First-principles data

We ran DFT-PBEsol on RbLiPb₂S₃ in Cm (remark: without LO-TO splitting) and found that its ω_max(Γ) is 393 cm^-1.
We ran PET-OMat-S (machine-learned potential) on HfNiSi3 in Cmmm (remark: without LO-TO splitting) and found that its ω_max(Γ) is 517 cm^-1.
When CoPdS2 in P-6m2 is calculated with DFT-HSE06 (remark: without LO-TO splitting), the ω_max(Γ) is 439 cm^-1.
We ran DFT-HSE06 on Lu₂BiO₂ in I4/mmm (remark: without LO-TO splitting) and found that its ω_max(Γ) is 567 cm^-1.
We ran PET-OMat-S (machine-learned potential) on CeMn₃B₂ in P6/mmm (remark: without LO-TO splitting) and found that its ω_max(Γ) is 614 cm^-1.
When cesium iodate in R3m (-1.6% biaxial strain parallel to (0001)) is calculated with PET-OMat-S (machine-learned potential) (remark: without LO-TO splitting), the ω_max(Γ) is 737 cm^-1.
When Sr₆N₂BiP in Fm3̄m is calculated with PET-OMAD-S+D3(BJ) (machine-learned potential) (remark: without LO-TO splitting), the ω_max(Γ) is 454 cm^-1.
When C₇H₆N₄Se in P1̄ is calculated with rVV10 (remark: without LO-TO splitting), the ω_max(Γ) is 3064 cm^-1.
We ran PET-OMat-S (machine-learned potential) on NiCo₄Ga₃ in P4/mmm (remark: without LO-TO splitting) and found that its ω_max(Γ) is 246 cm^-1.
We ran DFT-PBEsol on Sr₂SiCN₄ in C2/m (under biaxial strain of -2.4% in the (001) plane, other dimensions fixed) (remark: without LO-TO splitting) and found that its ω_max(Γ) is 2041 cm^-1.
When Cd₅Mg₃Se₆Te₂ in R3m is calculated with PET-MAD-S 1.6 (machine-learned potential) (remark: without LO-TO splitting), the ω_max(Γ) is 314 cm^-1.
We ran PET-MAD-S 1.6 (machine-learned potential) on SrPdCl₆ in R3̄m (remark: doubtful: it relaxed to a cell whose proportions differ from the given one's by over 8%; without LO-TO splitting) and found that its ω_max(Γ) is 332 cm^-1.
We ran PET-OMAD-S (machine-learned potential) on ScAuGa in Imm2 (remark: without LO-TO splitting) and found that its ω_max(Γ) is 252 cm^-1.
We ran DFT-PBEsol on AlRuNi₂C in P4/mmm (remark: without LO-TO splitting) and found that its ω_max(Γ) is 643 cm^-1.
We ran DFT-PBEsol on Cd₆Ni in R3̄ (remark: without LO-TO splitting) and found that its ω_max(Γ) is 153 cm^-1.
When Au₄In₃Sn₃Sb₂ in R3m is calculated with PET-OMAD-S (machine-learned potential) (remark: without LO-TO splitting), the ω_max(Γ) is 128 cm^-1.
When MgFeIrSn in F-43m is calculated with MACE-MPA-0 (machine-learned potential) (remark: without LO-TO splitting), the ω_max(Γ) is 269 cm^-1.
We ran MACE-MPA-0 (machine-learned potential) on Pb₂CdZnSe₄ in Pmmm (remark: without LO-TO splitting) and found that its ω_max(Γ) is 162 cm^-1.
We ran MACE-MPA-0 (machine-learned potential) on Zr₂CoNiSb₂ in P4̄m2 (remark: without LO-TO splitting) and found that its ω_max(Γ) is 249 cm^-1.
When ZrTe₃Se in Ama2 is calculated with DFT-PBEsol (remark: without LO-TO splitting), the ω_max(Γ) is 227 cm^-1.
When HfZr₂Pd₄Ge₂Si₂ in Immm is calculated with PET-OMat-S (machine-learned potential) (remark: without LO-TO splitting), the ω_max(Γ) is 359 cm^-1.
When Fe₂Pd₇ in P6̄2m is calculated with PET-OMat-S (machine-learned potential) (remark: without LO-TO splitting), the ω_max(Γ) is 223 cm^-1.
We ran rigid-ion Morse (force field) on Sr3Sc2O6 in I4/mmm (remark: without LO-TO splitting) and found that its ω_max(Γ) is 750 cm^-1.
We ran DFT-PBEsol on La₂Zn₅Ga₃ in P4̄m2 (remark: without LO-TO splitting) and found that its ω_max(Γ) is 224 cm^-1.